Simulation summary

| Crystal | Symmetry | Theory | Wavenumber of the highest-lying longitudinal polar phonon [cm-1] |
|---|---|---|---|
| S5Th2 | Pbcn | DFT (r2SCAN) | 404 |
| Lu2O4 | C2/m | DFT (r2SCAN) | 583 |
| Cu2HgSSe3Si | Cm | DFT (r2SCAN) | 481 |
| SrZr4(PO4)6 | R-3 | DFT (r2SCAN) | 1232 |
| Lu2O5Ti | Pnma | DFT (r2SCAN) | 806 |
| Cl11CsHg5 | C2/m | r2SCAN and r2SCAN+rVV10 | 357 |
| Li3O4U | I4/mmm | r2SCAN+U and HSE06 | 788 |
| WF5 | C2/c | r2SCAN+U+rVV10 and HSE06 | 752 |